First-principles data

a-InGaZnO4, O atom (bonded to 2 In and 1 Ga; 3.40 Å from the defect) at an O vacancy holding one H (charge +1; as H on metal; the missing O was bonded to 1 In, 1 Ga and 1 Zn; nearest metals Ga at 1.8 Å, Zn at 2.1 Å, In at 2.4 Å, Zn at 3.0 Å and Ga at 3.5 Å); r²SCAN (remark: not checked against measurements; a learned potential made the glass; includes a lasting rearrangement of the glass; without the cell's charged background, about 0.2 eV higher per unit of positive charge; with the core hole its sign may differ); initial-state O 1s binding-energy shift (relative to its element's mean in the defect-free film): 0.45 eV; initial-state O 1s binding-energy shift (relative to the same atom without the defect): 0.20 eV